hexagonal LaAuSn (#187) / r2SCAN / states at Fermi level with spin-orbit coupling 0.73 per eV per atom
monoclinic Hg2Sb3I (#15), 121Sb Mössbauer spectrum / r²SCAN+rVV10 / mean isomer shift against InSb -1.59 mm/s